Simulation summary

Crystal & Space group & Case & Theory & Remark & Result \\
\hline
Rh2Pt intermetallic & P-3m1 & - & r2SCAN+SOC & - & DOS within ~0.2 eV of EF 1.472 states/eV per atom; Fermi velocity averaged over the Fermi surface 4.098 10⁵ m/s \\
Y3ScIr4 intermetallic & P4/mmm & - & PET-OMat-S (machine-learned potential) & - & V/N 19 Å3/atom \\
C15 ZrMo2 & Fd-3m & tantalum-for-zirconium substitution (TaZr), 1 in 8 & rev-vdW-DF2 & doubtful: it includes the strain energy of another functional's geometry & substitution energy 0.6 eV \\
CoAsO4 & C2/m & sheet, 2 layers & HSE06+D3 & - & conduction band minimum below the vacuum level 5.2 eV \\
lithium niobite (LiNbO2) & - & platinum-for-niobium substitution (PtNb), 1 in 8 & r2SCAN meta-GGA & - & lattice parameter along the a axis 2.925 Å; lattice parameter c 10.47 Å; mean distance between the dopant and its 6 nearest neighbours 2.381 Å; ΔV_atom/V_atom 1.869 % \\
orthorhombic tin(II) sulfide & Pnma & rhodium-for-tin substitution (RhSn), 1 in 16 & HSE06 hybrid DFT & - & lattice parameter along the a axis 10.92 Å; lattice parameter b 3.887 Å; lattice parameter c 4.664 Å; mean distance between the dopant and its 3 nearest neighbours 2.414 Å; ΔV_atom/V_atom -2.281 % \\
In3Se2S & C2/m & gallium-for-indium substitution (GaIn) (site 3 of 3), 1 in 18 & DD-r2SCANH & - & calculated max. energy gap near EF 2.031 eV; calculated energy of the lowest unoccupied state relative to the highest occupied state 2.031 eV \\
ScTi2Ga4 intermetallic & I4/mmm & (101) surface plane, 8.3 Å film & DFT-LDA & doubtful: it includes the strain energy of another functional's geometry & E_surf 1.7 J/m^2 \\